First-principles data

Crystal  System  Functional  Calculated energy gap between occupied and unoccupied states [eV]
1T-PtS2  ruthenium on the platinum site (RuPt), 1 in every 9 substituted  HSE06+D3(BJ)  0.000